Simulation summary

## monoclinic zirconia in P2_1/c, La–Ta defect pair (La_Zr–Ta_Zr), charge +1, spin 1/2, about C1 symmetry, nucleus: O with 3 Zr at 2.06 to 2.16 Å, 2.79 Å from the atom with the most spin
HSE06 results
remark: a lower, rearranged state exists
¹⁷O Fermi contact term: -3.80 MHz
electron–nuclear dipolar coupling constant T for ¹⁷O (A∥ = A_iso + 2T): -3.78 MHz
atomic spin population (Voronoi partitioning): 0.021 electrons
integrated s spin density inside the atomic PAW sphere: 0.001 electrons
PAW-sphere p spin population of the atom: 0.018 electrons

## HfO2 in Pca21, Sc on Hf's site next to Ta on Hf's site, charge +1, spin 1/2, about C1 symmetry, nucleus: O with 3 Hf at 2.01 to 2.23 Å, 2.57 Å from the atom with the most spin
DD-PBE0 on HSE06 geometries results
remark: the electron may be partly the host's own
¹⁷O Fermi contact term: -13.0 MHz
electron–nuclear dipolar coupling constant T for ¹⁷O (A∥ = A_iso + 2T): -15.5 MHz
e²qQ/h for ¹⁷O: 2.02 MHz
atomic spin population (Voronoi partitioning): 0.090 electrons